Simulation summary

Ge2Pb5C5 (P3m1), pressure: 1 GPa by DFT (r2SCAN) -> density of states N(E) averaged over approximately E_F ± 0.4 eV 0.303 states/eV per atom
ordered Sn0.125Si0.875 (Pm), +0.5% (001) biaxial strain by DFT-PBEsol -> maximum first-shell bond length around silicon 2.576 Å, out-of-plane strain normal to (001) -0.319 %
defect chalcopyrite mercury gallium selenide, under uniaxial strain of +0.75% in the [001] direction by MS2 -> m_e* 0.13 mₑ
Hf3Ge (Pm-3n) by DFT-PBE -> bulk modulus B_0 113 GPa